{"compound": "a-GaZnO (Ga:Zn = 1:5)", "system": "Zn atom (neighbours O at 1.92 and 2.05 Å; H at 1.77 Å; nearest metal Zn at 2.35 Å; 1.53 Å from the defect) at an O vacancy with one H 2.6 Å away (charge -1; as H on metal; the missing O was bonded to 1 Ga and 2 Zn; the metals nearest to the vacant site are Zn at 1.4 Å, Zn at 1.5 Å, Zn at 1.8 Å, Ga at 2.5 Å and Zn at 2.9 Å)", "method": "LAK on r²SCAN geometries", "remark": "such values missed their lab check; a learned potential made the glass; it may ionize in a larger cell; metals trap two of the electrons, and in HSE06 such forms are almost never as stable as charge +1; the sign means little, as η is near 1", "quadrupole coupling C_Q of ⁶⁷Zn [MHz]": -20.1, "field-gradient asymmetry η": 0.90}
{"compound": "α-cristobalite SiO2(101) surface with 4.9 single silanol groups per nm²", "system": "band of the O-H stretch of OH bonded to Ru and Si (one mode per cell) at the reacting site before the step O-Ru(C5H5)* + HCOOH → O-Ru(O2CH)* + CpH (earlier: RuCp2 binds at O-H and loses Cp as CpH), supercell cross-section 1.6 nm²", "method": "rev-vdW-DF2", "remark": "such values missed their lab check in r2SCAN+rVV10", "harmonic wavenumber [cm-1]": 3664}
{"compound": "reaction HF* → F* + H* on Al/Cu-terminated η2-CuAl(001) (axes b < c < a)", "method": "rev-vdW-DF2", "F-H distance in the transition state (breaking bond) [Å]": 1.20, "magnitude of the transition state's imaginary frequency (rigid slab) [cm-1]": 862, "net Bader charge on the adsorbate in the transition state [e]": -0.51, "zero-point correction to the forward barrier [eV]": -0.14}
{"compound": "zinc-blende gallium(III) arsenide", "system": "Ir_i center, charge-state-specific ground-state geometry", "method": "r²SCAN", "relaxation volume (charge -1, Fermi level at the valence band top) [Å³]": 18.3, "relaxation volume (charge -1, Fermi level at the conduction band bottom) [Å³]": 0.5, "slope of the formation energy with tensile biaxial strain in the (001) plane (charge -1, Fermi level at the valence band top, minimum over orientations) [meV/%]": -110, "slope of the formation energy with tensile biaxial strain in the (001) plane (charge -1, Fermi level at the valence band top, maximum over orientations) [meV/%]": -65, "slope of the formation energy with tensile strain under uniaxial stress along [110] (charge -1, Fermi level at the valence band top, minimum over orientations) [meV/%]": -61, "slope of the formation energy with tensile strain under uniaxial stress along [110] (charge -1, Fermi level at the valence band top, maximum over orientations) [meV/%]": -32}
{"compound": "3C-silicon carbide", "space_group": "F-43m", "system": "Pt_Si center, charge-state-specific ground-state geometry", "method": "HSE", "remark": "the spin is unsure; not checked against measurements", "change in formation energy at a hydrostatic volume change of -1.5% (charge -1, Fermi level at the valence band top) [meV]": 163, "change in formation energy at a hydrostatic volume change of +1.5% (charge -1, Fermi level at the valence band top) [meV]": -158, "change in formation energy at -2% biaxial strain in the (001) plane in the most favourable orientation (charge -1, Fermi level at the valence band top) [meV]": 189, "change in formation energy at +2% biaxial strain in the (001) plane in the most favourable orientation (charge -1, Fermi level at the valence band top) [meV]": -440, "change in formation energy at -1% strain under uniaxial stress along [110] in the most favourable orientation (charge -1, Fermi level at the valence band top) [meV]": 3, "change in formation energy at +1% strain under uniaxial stress along [110] in the most favourable orientation (charge -1, Fermi level at the valence band top) [meV]": -117}
{"compound": "an O vacancy near the interface of amorphous Al2O3 on amorphous SiO2", "system": "6.1 Å into the amorphous SiO2 from interface 1, total charge 0, reaction: among the atoms of Si-Si + HF, a step that breaks F-H and forms Si-H and Si-F", "method": "r²SCAN", "remark": "one path at one site in one model; may include a change elsewhere in the stack; the reactants have a lower arrangement; not checked against measurements", "energy of the initial state relative to the neutral site alone and HF in the gas [eV]": -0.22}
{"compound": "dissociation of adsorbed Hf(NH3)Cl2 into adsorbed Hf(NH3)Cl and Cl on the Hf/N-terminated HfN(100) surface", "method": "harmonic transition-state theory on rev-vdW-DF2", "remark": "this method missed its lab check on barriers; a lower minimum than the products' lies just after the saddle", "log10 of the backward rate constant in s⁻¹ (300 °C, per site at unit coverages)": 11.1}
{"compound": "In-Ga-Zn oxide (amorphous, 1:4:1 metal atomic ratio)", "system": "O atom (bonded to 1 In and 2 Ga; to 1 In, 1 Ga and 1 Zn without the defect; 3.44 Å from the defect) at interstitial H (charge -1; as a hydroxyl; nearest metals Zn at 2.4 Å, Ga at 2.5 Å, Zn at 2.6 Å, Ga at 2.6 Å and In at 3.1 Å)", "method": "r²SCAN", "remark": "not checked against measurements; a learned potential made the glass; metals trap two of the electrons, and in HSE06 such forms are almost never as stable as charge +1; includes a lasting rearrangement of the glass; without the cell's charged background, about 0.2 eV higher per unit of positive charge; with the core hole its sign may differ", "initial-state O 1s binding-energy shift (relative to its element's mean in the defect-free film) [eV]": -0.42, "initial-state O 1s binding-energy shift (relative to the same atom without the defect) [eV]": -0.60}
{"compound": "a-GaZnO (Ga:Zn = 5:1)", "system": "O atom (bonded to 3 Ga at 1.85 to 1.91 Å) (the higher in coupling of 2 such), pristine structure from quench run 5", "method": "r²SCAN", "remark": "such values missed their lab check; a learned potential made the glass", "quadrupole coupling C_Q of ¹⁷O [MHz]": 6.30, "field-gradient asymmetry η": 0.32}
{"compound": "β-gallium(III) oxide", "space_group": "C2/m", "system": "Na_Ga center, Ga sublattice position coordinated by 6 O atoms, mean separation 2.00 Å, total spin magnetization 1 μB (charge state +1), 0 μB (charge state 0)", "method": "r²SCAN", "remark": "the spin is unsure; the host also self-traps holes; such barriers missed their lab check, and real ones can be far lower", "classical capture barrier from the configuration-coordinate curves (hole capture at charge 0) [eV]": 0.06}
{"compound": "isolated Ga adatom on single-layer MoS2", "method": "transition-state theory on PBEsol with r²SCAN+rVV10's prefactor", "remark": "the same calculation in r2SCAN+rVV10 missed its lab check on barriers", "rate per path of hopping in the easiest direction (25 °C) [s⁻¹]": 1.2e+10, "rate per path of hopping in the easiest direction (100 °C) [s⁻¹]": 4.2e+10, "rate per path of hopping in the easiest direction (250 °C) [s⁻¹]": 1.7e+11}
{"compound": "bare CoSi2(111), ending in a Si-Co-Si trilayer", "system": "ordered monolayer of the carboxylic acid C5H10O2 (R-COOH → RCOO* + ½ H2, R = butyl), molecules packed at 3.28 per nm², 2 to a cell", "method": "optB88-vdW on rev-vdW-DF2 geometries", "remark": "this kind of calculation missed its lab check; such changes were mostly too negative; noisy by about 0.05 eV", "change in work function on coating [eV]": -2.11}
{"compound": "PtAl2 (platinum dialuminide)", "space_group": "Fm-3m", "system": "V_Pt–F complex", "method": "r²SCAN+rVV10 on rescaled r²SCAN geometries", "remark": "not checked against measurements; the lowest interstitial has a host atom off its site, which may take a high barrier to reach; in the undisturbed crystal it would dissolve less, bind to vacancies more strongly and perhaps move faster", "log10 of the vacancies per host atom needed to trap half of the F (100 °C)": -24.1, "log10 of the vacancies per host atom needed to trap half of the F (400 °C)": -13.5, "log10 of the vacancies per host atom needed to trap half of the F (800 °C)": -8.5}
{"compound": "In-Ga-Zn oxide (amorphous, 2:1:2 metal atomic ratio)", "system": "Zn atom (neighbours O at 1.90, 2.01 and 2.03 Å; H at 1.57 Å; nearest metal Zn at 2.79 Å; 1.57 Å from the defect) at an O vacancy with one H 3.2 Å away (charge -1; as H on metal; the missing O was bonded to 1 In, 1 Ga and 2 Zn; the metals nearest to the vacant site are Ga at 1.5 Å, In at 1.9 Å, Zn at 2.2 Å, In at 3.0 Å and In at 3.6 Å)", "method": "HSE06 on r²SCAN geometries", "remark": "such values missed their lab check; a learned potential made the glass; metals trap two of the electrons, and in HSE06 such forms are almost never as stable as charge +1", "quadrupole coupling C_Q of ⁶⁷Zn [MHz]": 30.0, "field-gradient asymmetry η": 0.15}
{"compound": "gaseous CoO2", "system": "name: cobalt dioxide", "method": "binary-encounter-Bethe (BEB) theory on G0W0 levels//ωB97X-D3(BJ)", "remark": "not checked against measurements; a ground state's spin is unsure; spin-contaminated", "total electron-impact ionization cross section at 100 eV [Å²]": 6.60, "total electron-impact ionization cross section at 200 eV [Å²]": 6.03, "total electron-impact ionization cross section at 500 eV [Å²]": 4.06, "total electron-impact ionization cross section at 1000 eV [Å²]": 2.62}
{"compound": "C (carbon)", "space_group": "Fd-3m", "system": "C vacancy at the Lomer dislocation, Burgers vector 1/2⟨110⟩, line along ⟨110⟩, glide plane (001), core structure: 5/7 ring, one defect per 10.1 Å of line", "method": "HSE06 on r²SCAN geometries", "remark": "not checked against measurements; the crystal between the cell's cores is strongly sheared", "transition level above the bulk valence band (-2/-3, at the core) [eV]": 4.41, "transition level above the bulk valence band (+2/+1, in the bulk) [eV]": 0.24, "transition level above the bulk valence band (+1/0, in the bulk) [eV]": 0.75, "transition level above the bulk valence band (0/-1, in the bulk) [eV]": 2.27, "transition level above the bulk valence band (-1/-2, in the bulk) [eV]": 4.81}